Simulation summary

Crystal, Symmetry, Theory, Result
rhombohedral FrUCl₆, R3̄m, r²SCAN+U, first-neighbor distance r(U–Cl) 2.53 Å; first-neighbor distance r(Fr–Cl) 3.79 Å
C4H2O4Pb, P21/c, r²SCAN+rVV10, first-neighbor distance r(H–C) 1.08 Å; first-neighbor distance r(C–O) 1.26 Å; first-neighbor distance r(Pb–O) 2.45 Å
orthorhombic CsBiMnSe₃, Cmcm, r²SCAN+rVV10, first-neighbor distance r(Mn–Se) 2.52 Å; first-neighbor distance r(Bi–Se) 2.94 Å; first-neighbor distance r(Cs–Se) 3.61 Å
monoclinic KNa₂RhF₆, P2₁/c, r²SCAN, first-neighbor distance r(Rh–F) 1.97 Å; first-neighbor distance r(Na–F) 2.25 Å; first-neighbor distance r(K–F) 2.43 Å
monoclinic Cu₄Zn₅Ga, C2/m, r²SCAN, first-neighbor distance r(Cu–Zn) 2.48 Å; first-neighbor distance r(Cu–Ga) 2.49 Å
tetragonal Pd₆GeBi, P4/mmm, r²SCAN, first-neighbor distance r(Pd–Ge) 2.72 Å; closest Pd–Pd contact distance 2.72 Å; first-neighbor distance r(Pd–Bi) 2.85 Å
hexagonal LaPdAg, P6̄2m, r²SCAN, first-neighbor distance r(Pd–Ag) 2.78 Å; first-neighbor distance r(La–Pd) 3.05 Å
monoclinic Ag₁₃(AsO₄)₃I₄, P2₁/m, r²SCAN, first-neighbor distance r(As–O) 1.68 Å; first-neighbor distance r(Ag–O) 2.28 Å; first-neighbor distance r(Ag–I) 2.73 Å
orthorhombic Sr₂ZnZrSe₅, Cmc2₁, r²SCAN+rVV10, first-neighbor distance r(Zn–Se) 2.36 Å; first-neighbor distance r(Zr–Se) 2.63 Å; first-neighbor distance r(Sr–Se) 3.04 Å
monoclinic Sc₂NiSi₂, C2/m, r²SCAN, first-neighbor distance r(Ni–Si) 2.29 Å; first-neighbor distance r(Sc–Si) 2.73 Å
Na2H2P2O6·6H2O, C2/c, r²SCAN+rVV10, first-neighbor distance r(H–O) 0.97 Å; first-neighbor distance r(P–O) 1.51 Å; first-neighbor distance r(Na–O) 2.30 Å
CaMnBi2, P4/nmm, r²SCAN+rVV10, first-neighbor distance r(Mn–Bi) 2.85 Å; closest Bi–Bi contact distance 3.16 Å; first-neighbor distance r(Ca–Bi) 3.39 Å